{"compound": "tetragonal Sr3Cd2Sb2F4", "space_group": "I4/mmm", "method": "hybrid DFT (HSE06)", "remark": "or more", "largest principal hole effective mass (HSE06) [m_0]": 50}
{"compound": "tetragonal SrCdPF", "space_group": "P4/nmm", "method": "hybrid DFT (HSE06)", "remark": "or more", "largest principal hole effective mass (HSE06) [m_0]": 50}